Calculated properties

CrVO4-type TiSiO<sub>4</sub> was studied in AM05 (remark: doubtful: it includes the strain energy of another functional's geometry), where its relative energy vs. the F-43m polymorph equals 124.2 meV/atom. Within PBE, the sodium lithium oxide NaLiO (#139) is found to have a relative energy vs. the F-43m polymorph of -50.16 meV/atom. the indium aluminum antimonide InAlSb<sub>2</sub> (#115) was studied in PET-MAD-S 1.6+D3(BJ) (machine-learned potential), where its relative energy vs. the F-43m polymorph equals -4.05 meV/atom.